With r²SCAN, we obtain for Ag3Zn4 (I4/mmm, tetragonal) a DOS at the Fermi level of 0.24 per eV per atom.
Calculations on Pd3Pt7 (C2/m, monoclinic) with r²SCAN yield a DOS at the Fermi level of 1.62 per eV per atom.
Calculations on Pd3RhTe2 (Ibam, orthorhombic) with r²SCAN yield a DOS at the Fermi level of 0.71 per eV per atom.
Calculations on Nb3Fe (P21/m, monoclinic) with r²SCAN yield a DOS at the Fermi level of 0.74 per eV per atom.
With r²SCAN, we obtain for Zr6Co2Ir (Immm, orthorhombic) a DOS at the Fermi level of 0.87 per eV per atom.
Calculations on Ti3TaCo2 (P4/mmm, tetragonal) with r²SCAN yield a DOS at the Fermi level of 0.74 per eV per atom.
With r²SCAN, we obtain for PdAu2 (C2/m, monoclinic) a DOS at the Fermi level of 0.32 per eV per atom.
With r²SCAN, we obtain for Mg7Zn2 (P-3m1, trigonal) a DOS at the Fermi level of 0.37 per eV per atom.
Calculations on RhCu5Al6 (Cmmm, orthorhombic) with r²SCAN yield a DOS at the Fermi level of 0.18 per eV per atom.
Calculations on CmIr3P (I4mm, tetragonal) with r²SCAN yield a DOS at the Fermi level of 0.56 per eV per atom.
With r²SCAN, we obtain for Sc4CuAu2Zn (R-3m, rhombohedral) a DOS at the Fermi level of 0.60 per eV per atom.
With r²SCAN, we obtain for Sc3Ag2Zn (P-3m1, trigonal) a DOS at the Fermi level of 0.66 per eV per atom.
Calculations on Sc3IrZn3Ge2 (P-62m, hexagonal) with r²SCAN yield a DOS at the Fermi level of 0.47 per eV per atom.
Calculations on Sc2MgRh4Al (P4/mmm, tetragonal) with r²SCAN yield a DOS at the Fermi level of 0.30 per eV per atom.
With r²SCAN, we obtain for V4GaSnC2 (P-6m2, hexagonal) a DOS at the Fermi level of 0.59 per eV per atom.
With r²SCAN, we obtain for Fe3Rh2 (I4/mmm) a DOS at the Fermi level of 0.71 per eV per atom.
With r²SCAN+rVV10, we obtain for Sr2CeI6 (C2/m, monoclinic) a DOS at the Fermi level of 0.43 per eV per atom.
Calculations on Hf2GaAs3 (P-4m2, tetragonal) with r²SCAN yield a DOS at the Fermi level of 0.28 per eV per atom.
Calculations on Mn2RhZn (F-43m) with r²SCAN yield a DOS at the Fermi level of 0.45 per eV per atom.
Calculations on Ba2SbTeSe5 (Cmc21, orthorhombic) with r²SCAN+rVV10 yield a DOS at the Fermi level of 0.11 per eV per atom.
With r²SCAN, we obtain for CuAgZnAl (P4mm, tetragonal) a DOS at the Fermi level of 0.19 per eV per atom.
Calculations on Ta3VRu (C2/m) with r²SCAN yield a DOS at the Fermi level of 0.58 per eV per atom.
With r²SCAN+rVV10, we obtain for La5YSe6 (C2/m) a DOS at the Fermi level of 0.61 per eV per atom.
Calculations on Sr4GaAs4 (P42/nmc, tetragonal) with r²SCAN+rVV10 yield a DOS at the Fermi level of 0.52 per eV per atom.
With r²SCAN, we obtain for Sc6MgRu5 (Immm) a DOS at the Fermi level of 0.57 per eV per atom.
With r²SCAN, we obtain for Mg3Pd13 (Amm2, orthorhombic) a DOS at the Fermi level of 0.87 per eV per atom.
With r²SCAN, we obtain for WMnCo2 (P4/mmm, tetragonal) a DOS at the Fermi level of 0.65 per eV per atom.
With r²SCAN, we obtain for Cu2O2F (I4/mmm, tetragonal) a DOS at the Fermi level of 0.34 per eV per atom.
With r²SCAN, we obtain for ScZr2Fe9 (R-3m, rhombohedral) a DOS at the Fermi level of 0.50 per eV per atom.
Calculations on La4BiAs2P (P2/m, monoclinic) with r²SCAN+rVV10 yield a DOS at the Fermi level of 0.041 per eV per atom.
Calculations on PrSi2 (praseodymium disilicide) (I41/amd, tetragonal) with r²SCAN yield a DOS at the Fermi level of 0.46 per eV per atom.
With r²SCAN, we obtain for Ce2InS5 (Pbam, orthorhombic) a DOS at the Fermi level of 0.84 per eV per atom.